Computed values

1. ordered Si₀.₅Ge₂.₅N₄ [I-4, No. 82]: DFT-PBEsol a 6.798 Å, cell length c 6.741 Å, crystallographic density Dx 5.365 g/cm³, average nearest-neighbour interatomic distance 1.815 Å, minimum first-shell distance around Ge 1.843 Å, distance from Ge to its farthest first-shell neighbor 1.872 Å
2. ordered ZnS₀.₈Te₀.₂ [I-4m2, No. 119]: DFT-PBE a 3.967 Å, cell length c 27.81 Å, crystallographic density Dx 4.421 g/cm³, average nearest-neighbour interatomic distance 2.403 Å
3. Ni₂PtPd [C2/m, No. 12], -3% biaxial strain in the (001) plane: DFT-PBEsol a 8.235 Å, b lattice parameter 2.586 Å, cell length c 4.752 Å, crystallographic density Dx 13.92 g/cm³, average nearest-neighbour interatomic distance 2.530 Å, minimum first-shell distance around Pt 2.530 Å
4. Sc₂BiFeO₆ [Cm, No. 8], +2% biaxial strain in the (001) plane: DFT-PBEsol a 8.578 Å, b lattice parameter 6.121 Å, cell length c 6.662 Å, crystallographic density Dx 4.280 g/cm³, average nearest-neighbour interatomic distance 1.944 Å, minimum first-shell distance around Sc 1.957 Å
5. B₂AsSb [R3m, No. 160]: DFT-PBEsol a 3.537 Å, cell length c 17.36 Å, crystallographic density Dx 5.783 g/cm³, average nearest-neighbour interatomic distance 2.113 Å, minimum first-shell distance around Sb 2.196 Å, distance from Sb to its farthest first-shell neighbor 2.265 Å
6. ordered PtNiGe₀.₇₅Si₁.₂₅ [Pm, No. 6], +1.2% uniaxial strain along [010]: DFT-PBEsol a 5.388 Å, b lattice parameter 3.542 Å, cell length c 11.67 Å, crystallographic density Dx 10.24 g/cm³, average nearest-neighbour interatomic distance 2.358 Å, minimum first-shell distance around Ni 2.297 Å
7. Sc₂AlGaSiO₈ [Cm, No. 8]: DFT-PBEsol a 11.48 Å, b lattice parameter 2.922 Å, cell length c 9.663 Å, crystallographic density Dx 4.216 g/cm³, average nearest-neighbour interatomic distance 1.865 Å, angle β between the conventional lattice vectors a and c 123.6 degrees
8. CuBi [P6₃/mmc, No. 194], +3.6% uniaxial strain along [1-100]: DFT-PBEsol a 4.443 Å, cell length c 5.056 Å, crystallographic density Dx 10.76 g/cm³, average nearest-neighbour interatomic distance 2.675 Å, minimum first-shell distance around Cu 2.528 Å, distance from Cu to its farthest first-shell neighbor 2.850 Å
9. CuZr [Cm, No. 8], -3% biaxial strain in the (010) plane: DFT-PBEsol a 6.242 Å, b lattice parameter 8.410 Å, cell length c 5.142 Å, crystallographic density Dx 7.859 g/cm³, average nearest-neighbour interatomic distance 2.614 Å, minimum first-shell distance around Zr 2.627 Å [observed: unstrained CuZr (amorphous, metallic glass): density 7.33 g/cm³]
10. SnWO₅ [I4mm, No. 107], at 1.5 GPa: DFT-PBE a 5.333 Å, cell length c 9.278 Å, crystallographic density Dx 4.814 g/cm³, average nearest-neighbour interatomic distance 1.867 Å
11. TaSiC₂ [P6₃mc, No. 186], +1.5% biaxial strain in the (0001) plane: DFT-PBEsol a 3.238 Å, cell length c 10.96 Å, crystallographic density Dx 7.779 g/cm³, average nearest-neighbour interatomic distance 1.968 Å, minimum first-shell distance around Ta 2.051 Å, distance from Ta to its farthest first-shell neighbor 2.144 Å
12. Ag5CuSn2 [Pmm2], -1% biaxial strain in the (010) plane: DFT-PBE a 4.768 Å, b lattice parameter 6.017 Å, cell length c 5.163 Å, crystallographic density Dx 9.421 g/cm³, average nearest-neighbour interatomic distance 2.921 Å, minimum first-shell distance around Cu 2.903 Å